At the r2SCAN+D3(BJ)-ATM+SOC level, WMg3N3 (space group #63) (remark: doubtful: the k-mesh, or the interpolation on it, may be too coarse) shows a density of states within about 0.4 eV of the Fermi level of 0.035 states/eV per atom.

According to DFT (r2SCAN), a slab model of the (100) surface of IrHf2Si2 (~8 Å thick, indexed on the ordered crystal's axes, outermost Ir replaced by Co) has a calculated band gap of 0.00 eV.